According to ωB97M-V/SMD//B3LYP-D4 with no outer waters, [Sb(C₄H₄O₆)(OH)₄]− in water (octahedral, singlet, ligand bound by 1 alcohol O and 1 carboxyl O, protonated at alcohol O and carboxyl O; ligand, in any protonation state: L-tartrate) has a Sb charge in Knizia's intrinsic atomic orbital scheme of 2.39 e, an intrinsic atomic orbital (IAO) charge of the L-tartrate ligand of -1.33 e, a mean IAO charge of the hydroxo ligands of -0.52 e and a q_IAO(most positive H) of 0.423 e.